rhombohedral ordered Y<sub>2</sub>AgIn<sub>0.5</sub>Ga<sub>0.5</sub> [R-3m, #166]; r²SCAN; formation enthalpy -0.53 eV atom⁻¹
orthorhombic nickel(II) antimonate [Cmmm, #65]; PBEsol; formation enthalpy -1.29 eV atom⁻¹
monoclinic Ga<sub>3</sub>Al<sub>3</sub>P<sub>2</sub>Sb<sub>4</sub> [Cm, #8]; PBEsol; formation enthalpy -0.18 eV atom⁻¹
cubic CrIn<sub>12</sub> [Im-3, #204]; HSE06 (remark: not the ground state); formation enthalpy 0.01 eV atom⁻¹
cubic perovskite SrTaO<sub>3</sub>; HSE06; formation enthalpy -2.91 eV atom⁻¹
rhombohedral CaGeC<sub>2</sub>O<sub>6</sub> [R-3, #148]; MACE-MPA-0 (machine-learned potential); formation enthalpy -1.87 eV atom⁻¹
tetragonal Ru<sub>2</sub>Co<sub>5</sub>Ni [I4/mmm, #139]; PBEsol; formation enthalpy 0.15 eV atom⁻¹
tetragonal NbRu [P4/nmm, #129]; MS-B86bl; formation enthalpy -0.10 eV atom⁻¹
rhombohedral KBrI<sub>6</sub> [R-3m, #166]; PET-OMat-S (machine-learned potential) (remark: doubtful: it relaxed to a cell whose proportions differ from the given one's by over 8%); formation enthalpy -0.57 eV atom⁻¹
In2Ga2Al3As7 [R3m]; PBEsol; formation enthalpy -0.31 eV atom⁻¹
monoclinic Pb<sub>3</sub>Hg<sub>3</sub>S<sub>2</sub>Se<sub>4</sub> [Cm, #8]; r²SCAN; formation enthalpy -0.36 eV atom⁻¹
tetragonal Ca<sub>2</sub>NiO<sub>3</sub>F [P4/nmm, #129]; PBEsol; formation enthalpy -2.41 eV atom⁻¹
SrCuSn2Ge [I4mm]; PET-OMat-S (machine-learned potential); formation enthalpy -0.33 eV atom⁻¹
tetragonal ordered Mo<sub>0.5</sub>W<sub>0.5</sub>Si<sub>2</sub> [P4/nmm, #129]; MACE-MPA-0 (machine-learned potential); formation enthalpy -0.44 eV atom⁻¹
orthorhombic CsHgZnSe<sub>2</sub> [Cmme, #67]; AM05 (remark: doubtful: it includes the strain energy of another functional's geometry); formation enthalpy -0.58 eV atom⁻¹
monoclinic Cs<sub>3</sub>PSeS<sub>2</sub> [Cm, #8], Cm ordered phase, 33% dissimilar pairs; PBEsol; formation enthalpy -0.95 eV atom⁻¹